According to PBE, KBiMn2O6 (No. 46) has a total magnetic moment per atom of 0.0 μB/atom.
At the r2SCAN level, KGaMo2O8 (P-3) shows a theoretical density of 3.71 g/cc and a cohesive energy of the solid of 5.31 eV per atom.
According to r2SCAN, PaAl8 (No. 139) has a theoretical density of 4.66 g/cc, an energy above the convex hull of competing phases of 94 meV per atom, a cohesive energy of the solid of 3.93 eV per atom and a DOS at the Fermi level of 0.68 per eV per atom.
According to r2SCAN+U, NaFeO3 (No. 221) has a total magnetic moment per atom of 0.9 μB/atom.
According to HSE06, KBe2H5 (No. 183) has a total magnetic moment per atom of 0.0 μB/atom.
At the a test of r2SCAN+rVV10's magnetic order (no splitting calculated) level, MgV4S5 (No. 2) shows a mean AM spin splitting at the HSE06 level of 0.000 eV.
According to r2SCAN+U, Mn3O5 (Cmcm) has a maximum local moment m_max of 3.28 μ_B, a magnetization of 1.45 T, an abs((N_↑ − N_↓)/(N_↑ + N_↓)) at EF of 100 % and an E(lowest non-FM order) − E(FM) of 36.4 meV per magnetic atom.
According to r2SCAN, CaLuRh3Si (No. 166) has a total magnetic moment per atom of 0.0 μB/atom.
According to r2SCAN, ilmenite NiTiO3 (R-3) has a computed bandgap of 2.4 eV.
At the r2SCAN level, Na3LaBi2 (No. 164) shows an enthalpy of formation of -0.7 eV per atom.
According to r2SCAN, Sr2Eu2Sb2O (I4/mmm) (remark: the magnetic order is undecided) has a total magnetic moment per atom of 2.0 μB/atom.
At the r2SCAN+U+rVV10 level, CsCoBr3 (No. 194) shows a maximum local moment m_max of 2.66 μ_B, a magnetization of 0.00 T and an E(lowest non-FM order) − E(FM) of -5 meV per magnetic atom.